Si: silicon with 1 O and 1 H added, and 1 Si removed, in charge state −1, structure 40559c / PBEsol / total energy change from the initial state: -0.64 eV